r2SCAN+rVV10 predicts that KZnPuS3 [Cmcm, #63] has an E above hull of 33 meV/atom, an E_coh of 4.20 eV per atom, a ρ of 4.93 g/cm^3 and a formation energy with SOC of -1.591 eV per atom. r2SCAN+rVV10 gives Ba2La4As3N2 [I4/mmm, #139] an enthalpy of formation of -1.50 eV per atom.